compound  space group  system  method  remark  result
Mg3Pb4S7  R-3m  -  HSE06  -  length of lattice vector a 3.956 angstrom; c lattice constant 69.70 angstrom; ρ 5.938 g/cm3; mean NN distance 2.804 angstrom; shortest Pb–neighbor distance in the first coordination shell 2.925 angstrom; maximum distance from Pb to its first-shell neighbors 2.954 angstrom
SrIn2SnO6  R-3  +1% biaxial strain in (0001), no Poisson relaxation  r2SCAN  -  calculated Eg 2.79 eV
CaTiPb2O6  F-43m  -  PBEsol  -  absorption edge at α = 10 μm⁻¹ 3.164 eV; reflectivity at 589 nm 23.20 %; refractive index at a wavelength of 589 nm 2.858; extinction coefficient at 589 nm 0.000; refractive index at a wavelength of 193 nm 2.010; extinction coefficient at 193 nm 1.575
Cs2ScI5  P4/mmm  -  MS-PBEl  doubtful  hole effective mass (harmonic mean over directions) 1.240 m_0
LiNbIrAl  P-42m  biaxially strained by -1.6% in the (100) plane  HSEsol  -  electronic density of states near the Fermi level (within about 0.4 eV) 0.103 states/eV per atom; strain energy 6.679 meV atom⁻¹; average of the two in-plane principal stresses (tension taken as positive) -4.694 GPa
USb2  P4/nmm  -  HSE06  not the ground state; doubtful: differences from other cells or methods may come from unequal k-meshes, smearings or other settings  spin polarization ratio near the Fermi energy 11.74 %
In2BiTe  P4/mmm  lattice fixed to that of In2BiSe  HISS  -  electronic density of states near the Fermi level (within about 0.2 eV) 0.261 states/eV per atom; mean Fermi speed 12.30 10⁵ m/s
SrCaPd2Al4Si2  C2  -  HSEsol  -  atomic volume 18.6 Å³ per atom